A Ge atom occupying a P lattice site in cristobalite-type boron phosphate [I-4, No. 82] (1 out of 5) was studied in DFT (PBE), where its net spin moment of the cell equals 1 μB and its largest spin moment on one atom equals 0.143 μB.

Bi substituting for Sr (14-fold site) in anti-Ruddlesden-Popper Sr4Sb2O [I4/mmm] (5% Bi) was studied in DFT (PBEsol) (remark: doubtful: the moment doesn't fit the electron count, so bands are partly filled on this k-mesh), where its net spin moment of the cell equals 0.798 μB and its largest spin moment on one atom equals 0.153 μB.

Sb substituting for Cd in CdGeO3 ilmenite [R-3] (25% Sb) was studied in SCAN, where its net spin moment of the cell equals 0.968 μB and its largest spin moment on one atom equals 0.162 μB.

O substituting for N in Sr2NI [R-3m] (1 in 7) was studied in DFT (PBEsol) (remark: doubtful), where its net spin moment of the cell equals 0.382 μB and its largest spin moment on one atom equals 0.009 μB.

Within DFT-LDA, a Cd atom occupying a Ga lattice site (site 2 of 3) in In2Ga3AlN6 [P3m1, No. 156] (16.7% Cd-doped) (remark: doubtful) is found to have a net spin moment of the cell of 0.000 μB and a largest spin moment on one atom of 0.000 μB.

Within DFT (PBEsol), In substituting for Cd in a sheet of CdCl2 (8.33% In) (remark: doubtful) is found to have a net spin moment of the cell of 1 μB and a largest spin moment on one atom of 0.385 μB.

Within LAK, a neutral In vacancy in In2AlPAs2 [Cm] (30-atom cell) (remark: doubtful: the moment doesn't fit the electron count, so bands are partly filled on this k-mesh) is found to have a net spin moment of the cell of 1.75 μB and a largest spin moment on one atom of 0.341 μB.

A Tl atom occupying a Cd lattice site (site 1 of 2) in Cd2Zn3S5 [Cm, No. 8] (1 out of 6) was studied in AM05 (remark: doubtful: the moment doesn't fit the electron count, so bands are partly filled on this k-mesh), where its net spin moment of the cell equals 0.776 μB and its largest spin moment on one atom equals 0.196 μB.

Al substituting for Si in Cs2SiSe3 [C2/m] (16.7% Al) was studied in DFT (PBEsol) (remark: doubtful: the moment doesn't fit the electron count, so bands are partly filled on this k-mesh), where its net spin moment of the cell equals 0.750 μB and its largest spin moment on one atom equals 0.081 μB.

Within PW91, N substituting for O (site 3 of 3) in SiO2 [Ima2] (4.17% N) is found to have a net spin moment of the cell of 1 μB and a largest spin moment on one atom of 0.704 μB.

A neutral Sr vacancy in Sr2TiSnO6 [C2/m, No. 12] (supercell of 30 atoms) was studied in DFT (r2SCAN) (remark: doubtful), where its net spin moment of the cell equals 1.998 μB.

Within DFT (PBEsol), a neutral Y vacancy in LaYO3 [P3m1] (30-atom cell) is found to have a net spin moment of the cell of 2.998 μB and a largest spin moment on one atom of 0.305 μB.

A neutral Ge vacancy (site 2 of 2) in Ge3Si3N8 [C2] (28-atom cell) was studied in optB88-vdW, where its net spin moment of the cell equals 4 μB and its largest spin moment on one atom equals 0.580 μB.

A neutral lattice vacancy in selenium (Se) [P3121, No. 152] (supercell of 27 atoms) was studied in r2SCAN+D3(BJ) (remark: doubtful: it relaxed to a cell whose proportions differ from the given one's by over 8%), where its net spin moment of the cell equals 0.000 μB and its largest spin moment on one atom equals 0.000 μB.

Within DFT (PBEsol), an Al atom occupying a Hg lattice site in K2HgO2 [I4/mmm, No. 139] (1 out of 5) is found to have a net spin moment of the cell of 1 μB and a largest spin moment on one atom of 0.076 μB.

Within DFT (PBE), Hg substituting for Al in ScAlCl6 [R-3] (1 in 4) is found to have a net spin moment of the cell of 1 μB and a largest spin moment on one atom of 0.081 μB.